PBEsol ΔSCF on r2SCAN+rVV10 geometries run on clean Cu(111) surface, surface Cu atom (bonded to 9 Cu, and to B of the adsorbate; level with the adsorbate-free surface's top heavy atom; one of 3 alike) beside reacted BI3 (split into BI (on Cu) and 2 × I (on Cu)), coverage 1.14 × 10¹⁴ cm⁻² (remark: its lab check passed, but had no case like this; other products may be lower) finished: Cu 2p3/2 binding energy (referenced to the Fermi level, calibrated to one measured line) = 933.04 eV, Cu 2p3/2 BE shift from the substrate signal = 0.23 eV